Ag3Ga3In (0001) (P63/mmc), 11.9 Å thick film by SG4 => work function 4.24 eV
AgMo5 (100) (P2/m), 8.0 Å thick film by HISS => work function 3.97 eV